Simulation summary

- orthorhombic TaCuGe in Pnma, neutral tantalum monovacancy (VTa), simulation box of 24 atoms: r2SCAN average outward breathing displacement of the defect's nearest neighbours -0.013 Å, largest displacement magnitude among host-lattice atoms 0.206 Å
- tetragonal Sc<sub>5</sub>Pd<sub>4</sub>Au in P4/mmm: r2SCAN calculated energy band gap 0.00 eV
- cubic CdNi<sub>3</sub>O<sub>4</sub> in Pm-3n: r2SCAN volume per atom 9.9 Å3/atom
- tetragonal ErPdAsP in P4/nmm, germanium atom occupying an arsenic lattice site (GeAs), 25% Ge doping: PBEsol D(E) averaged from about 0.4 eV below to about 0.4 eV above E<sub>F</sub> 1.494 states/eV per atom, spin polarization near the Fermi level -57.88 %, M<sub>tot</sub> per cell 9.914 μB, largest atomic spin magnetic moment 2.579 μB
- Ge2Bi2Se5 in P-3m1, sheet, 1 layer: GW (G0W0 from r2SCAN) calculated energy band gap 0.99 eV
- Cs<sub>2</sub>Rh<sub>2</sub>NiS<sub>4</sub>, (110)-oriented film, slab thickness of about 8 Å, indexed in the ordered cell, S atoms nearest the surface replaced with Te: HSE06 (remark: doubtful) EA 3.44 eV
- tetragonal ScHf<sub>2</sub>Zn<sub>3</sub> in P4/mmm: HSE06 volume per atom 18.2 Å3/atom
- Pd2Pt6In in Imm2: PBEsol formation energy -0.20 eV atom⁻¹